Calculated properties

With vdW-DF3-opt2, we obtain for Ti3C2N in Immm (at 3 GPa) a theoretical band gap of 0.00 eV.

With DFT-HSE06, we obtain for URe₂ in Fd3̄m a theoretical band gap of 0.00 eV.

Calculations on ordered SnS₀.₂Se₀.₆Te₀.₂ in I4mm (under uniaxial strain of +2% in the [001] direction) with AM05 yield a theoretical band gap of 0.20 eV.

Calculations on BaAg₂SnSe₃Te in P1 ((001)-plane biaxial strain: -3%) with DFT-HSE06 yield a theoretical band gap of 0.98 eV.